Calculated properties

Crystal  Symmetry  Functional  Remark  Result
(001)-oriented BaCu2S2 surface  I4_1/amd  DFT (r2SCAN)  may be polar  surface energy 0.92 J/m²
SrMn(CO3)2  P21/m  r2SCAN+U  -  theoretical band gap 4.74 eV
YMn2Si2C  P4/mmm  DFT (r2SCAN)  -  density 5.37 g/cm³; energy above competing phases 68 meV/atom; cohesive energy 5.05 eV/atom; states at Fermi level 0.33 per eV per atom
BaCo2O4  Cmc2_1  hybrid DFT (HSE06)  -  theoretical band gap 2.85 eV